One impact of a neutral 50 eV Ar atom on a-Si3N4 with F and NH (rearranged structure) (incident 30° off normal, on a line 0.63 Å from N 1.0 Å below the top and 1.27 Å from H 0.8 Å below the top, slab at 0 K) was studied in r2SCAN molecular dynamics (remark: the slab is thin for this impact; one trajectory, not a mean; a learned potential made the glass), where its greatest depth of the Ar (below the host's highest atom, negative above it) equals 0.38 Å.

Within transition-state theory on RPBE-D3(0) on r2SCAN+rVV10 geometries, one S atom on free-standing monolayer h-BN with a 21.8° tilt boundary of pentagons and heptagons, with B-B bonds (the relaxed defect's two sides differ, and one is called the upper) (remark: not checked against measurements; bonds of the sheet break open; a lower site may be missing; the atom probably desorbs more easily than it passes; rough, by a factor of ten or more; no tunnelling) is found to have a log10 of the rate of crossing the barrier through the sheet in s⁻¹ (from where it lands from above, 25 °C) of -65.5 and a log10 of the rate of crossing the barrier through the sheet in s⁻¹ (from where it lands from above, 400 °C) of -22.0.